When CaGa4O7 [C2/c] (+3% shear strain between [100] and [010]) is calculated with DFT (PBEsol), the energy relative to the unstrained cell is 0.778 meV/atom and the shear stress is 0.610 GPa.